Calculated properties

formula; symmetry; case; theory; remark; result
NiAl; Pm-3m; Re on Ni's site; r2SCAN meta-GGA; not checked against measurements; "relative formation energy of Re (most stable site = 0) under extreme Ni-rich conditions, at which a native defect forms at no energy cost 0.00 eV; relative formation energy of Re (most stable site = 0) under extreme Al-rich conditions, at which a native defect forms at no energy cost 0.00 eV; formation energy relative to the most stable Re site, at the midpoint of the chemical potential range 0.00 eV"
tetragonal moly disilicide; I4/mmm; substitutional Re on the Mo site (ReMo); GGA-PBEsol; not checked against measurements; "relative formation energy of Re (most stable site = 0) under extreme Mo-rich conditions, at which a native defect forms at no energy cost 0.00 eV; relative formation energy of Re (most stable site = 0) under extreme Si-rich conditions, at which a native defect forms at no energy cost 0.00 eV; formation energy relative to the most stable Re site, at the midpoint of the chemical potential range 0.00 eV"
cubic cobalt monosilicide; P213; substitutional Re on the Si site (ReSi); GGA-PBEsol; not checked against measurements; "relative formation energy of Re (most stable site = 0) under extreme Co-rich conditions, at which a native defect forms at no energy cost 0.00 eV; relative formation energy of Re (most stable site = 0) under extreme Si-rich conditions, at which a native defect forms at no energy cost 3.26 eV; formation energy relative to the most stable Re site, at the midpoint of the chemical potential range 1.23 eV"
CoSi2; Fm-3m; Re on Si's site; RPBE; not checked against measurements; "relative formation energy of Re (most stable site = 0) under extreme Co-rich conditions, at which a native defect forms at no energy cost 0.00 eV; relative formation energy of Re (most stable site = 0) under extreme Si-rich conditions, at which a native defect forms at no energy cost 0.41 eV; formation energy relative to the most stable Re site, at the midpoint of the chemical potential range 0.18 eV"
orthorhombic titanium disilicide; Fddd; substitutional Re on the Si site (ReSi), a < b < c axis setting; RPBE; not checked against measurements; "relative formation energy of Re (most stable site = 0) under extreme Ti-rich conditions, at which a native defect forms at no energy cost 0.30 eV; relative formation energy of Re (most stable site = 0) under extreme Si-rich conditions, at which a native defect forms at no energy cost 5.35 eV; formation energy relative to the most stable Re site, at the midpoint of the chemical potential range 2.83 eV"
tetragonal copper dialuminide; I4/mcm; substitutional Re on the Al site (ReAl); r2SCAN meta-GGA; not checked against measurements; "relative formation energy of Re (most stable site = 0) under extreme Cu-rich conditions, at which a native defect forms at no energy cost 0.00 eV; relative formation energy of Re (most stable site = 0) under extreme Al-rich conditions, at which a native defect forms at no energy cost 1.22 eV; formation energy relative to the most stable Re site, at the midpoint of the chemical potential range 0.55 eV"